| crystal | system | theory | remark | isotropic HFCC (1H) of the atom with the largest spin population, charge state +1 [MHz] |
|---|---|---|---|---|
| Si on Ga's site with added H near the interface of Al2O3 on GaN(0001) | interface 1 (Al₂O₃ on Ga-polar GaN(0001)), 0.9 Å into the GaN | HSE06 | one site in one model; the passivant doesn't stay bonded at the defect; this method missed its lab check | 1263.3 |